First-principles data

crystal  symmetry  method  result
TlAlPAs  Cc  TM  V/N 24.5 Å³/atom
Pt₂Zn₂Ga  P-3m1  MS1  average DOS within approximately ±0.2 eV of the Fermi level 0.422 states/eV per atom